Calculated properties

## Fe2AlGe in Fmm2, orthorhombic, AFM, alternating (010) planes
DFT-PBEsol results
mean atomic volume: 11.4 Å³ per atom

## MoZrCSi in R3m, rhombohedral, 3 GPa
DFT-PBEsol results
mean atomic volume: 14.0 Å³ per atom

## V6C3O in R3, rhombohedral
PET-OMAD-S (machine-learned potential) results
mean atomic volume: 9.9 Å³ per atom

## Hf2NbSe3Te3 in P3m1, trigonal
rev-vdW-DF2 results
mean atomic volume: 26.0 Å³ per atom

## Cd2CrAl3O8 in R-3m, rhombohedral
DFT-PBEsol results
mean atomic volume: 10.7 Å³ per atom

## Nb7W6O30 in P3, trigonal
r2SCAN+rVV10 results
mean atomic volume: 12.9 Å³ per atom

## RuAl2 in I4/mmm, tetragonal, biaxial ε∥ = +0.75%, (100) plane
SG4 results
mean atomic volume: 13.8 Å³ per atom

## InPd6Te in P4/mmm, +1% uniaxial strain along [110]
optB88-vdW results
mean atomic volume: 17.2 Å³ per atom

## TiWSi4 in P4/nmm
MACE-MPA-0 (machine-learned potential) results
mean atomic volume: 13.6 Å³ per atom

## HfVSe4 in P2_1/m, monoclinic, non-spin-polarized
rev-vdW-DF2 results
mean atomic volume: 22.2 Å³ per atom

## CoHfF6 in R-3, rhombohedral
DFT (r2SCAN) results
remark: doubtful: the cell isn't fully relaxed
mean atomic volume: 15.9 Å³ per atom

## FeCoPd6 in P4/mmm, tetragonal, biaxial ε∥ = -2.25%, (001) plane
rVV10 results
mean atomic volume: 14.7 Å³ per atom